First-principles data

With r2SCAN+D3(BJ), we obtain for HfSnPtSe$_6$ (Cm, monoclinic) (same cell size and shape as TiSnPtSe$_6$) a mean NN distance of 2.572 Å and an average distance from the Hf site to its 6 nearest neighbors of 2.660 Å.
With r²SCAN, we obtain for Li2H4O2BrI (Pmm2) (+1% uniaxial strain along [001], other dimensions held) a mean NN distance of 1.507 Å, a shortest Li–neighbor distance in the first coordination shell of 2.037 Å and a distance from lithium to the furthest atom in its first coordination sphere of 2.055 Å.